EAM (force field) gives an Ag₂Cu₃(101) slab (space group P4/mmm, #123) (t_film = 8.3 Å) a surface formation energy of 1.22 J/m².
PET-OMat-S (machine-learned potential) gives MgPb3Sn2Se6 (space group P3m1) a bulk modulus of 47 GPa.
DFT (r2SCAN) gives a CoCu₃Al₄(110) slab (space group P4/mmm, #123) (t_film = 10.3 Å) a vacuum work function of 4.66 eV.
DFT (r2SCAN) predicts that an ordered TlBr₀.₈I₀.₂(110) slab (space group I4/mmm, #139) (t_film = 13.3 Å) has a surface formation energy of 0.07 J/m².
rVV10 predicts that silver selenide (space group Pnma, #62) (remark: doubtful: it includes the strain energy of another functional's geometry) has a formation energy from the elements of -0.03 eV/atom. As measured, Ag2Se (P212121) has a formation enthalpy of -9 kcal/mol (298 K).
BEEF-vdW gives Ge_Sb (site 2 of 2) in Y₅ScSb₆ (space group C2/m, #12) (site fraction 1/18) a N(E) within ~0.4 eV of EF of 0.206 states/eV per atom.
DFT-PBEsol predicts that Zn_Ga in LaPd₄Ga (space group Cmmm, #65) (site fraction 1/6) has a N(E) within ~0.4 eV of EF of 0.346 states/eV per atom.
EV93 gives ordered CdS₀.₅Se₀.₅ (space group Pmm2, #25) a computed widest band gap in the vicinity of the Fermi level of 1.413 eV and a computed energy separation between the highest filled and lowest empty states of 1.413 eV.
hybrid DFT (HSE06) gives V_Zn⁰ (5-fold site) in Sr₂Zn₃Ga₅ (space group P4̄m2, #115) (30-atom supercell) a N(E) within ~0.4 eV of EF of 0.321 states/eV per atom.
DFT-PBEsol gives a TaIrZn₂(100) slab (space group I4̄m2, #119) (t_film = 6.3 Å) a surface formation energy of 2.11 J/m².
r2SCAN+rVV10 gives MgScHfFe (space group P4mm, #99) a N(E) within ~0.2 eV of EF of 0.670 states/eV per atom and an average vF of 3.808 10⁵ m/s.
r2SCAN+D3(BJ) gives CdVO₃ (space group P1̄, #2) (remark: doubtful) a Hill shear modulus of 13.46 GPa, a VRH Young's modulus of 37.31 GPa, a highest zone-center phonon frequency of the computed cell of 964.4 1/cm, a Poisson's ratio (Hill) of 0.387, a speed of sound (longitudinal, polycrystalline) of 3.744 km s⁻¹ and a transverse acoustic velocity vT in polycrystalline form of 1.611 km s⁻¹.